Calculated properties

| formula | space group | functional | result |
|---|---|---|---|
| monoclinic NbTi<sub>2</sub>KN<sub>4</sub> | P2<sub>1</sub>/m, no. 11 | r2SCAN | net magnetic moment μ 0.0 μ_B/atom |
| thiospinel CuTi2S4 | Fd-3m | r2SCAN | bulk modulus B<sub>0</sub> 99 GPa |
| tetragonal SnSr<sub>4</sub>NaSe<sub>4</sub> | I-4, no. 82 | r2SCAN | bulk modulus B<sub>0</sub> 37 GPa |
| (001)-oriented monoclinic Hf<sub>17</sub>Ge<sub>18</sub> surface | P2<sub>1</sub>, no. 4 | RPBE | DFT (RPBE) adsorption energy for H* -0.30 eV; DFT (RPBE) adsorption energy for N* -0.92 eV; DFT-RPBE ΔΔE_ads(H − N) 0.63 eV |
| monoclinic B<sub>5</sub>C<sub>2</sub>N<sub>5</sub> | Cc, no. 9 | r2SCAN+rVV10 | ρ 2.32 g cm⁻³; energy relative to competing phases 31 meV/atom; cohesive energy (E<sub>coh</sub>) 7.05 eV/atom |
| (10-14)-oriented rhombohedral MgB<sub>2</sub>N<sub>2</sub> surface | R-3m, no. 166 | r2SCAN+rVV10 | specific surface energy 0.7 J m⁻² |
| NaMg2GaTe4 | C2/m | HSE06 | theoretical band gap E<sub>g</sub> 2.1 eV |
| (150)-oriented orthorhombic Ti<sub>2</sub>HfN<sub>3</sub> surface | Immm, no. 71 | r2SCAN | workfunction 2.6 eV |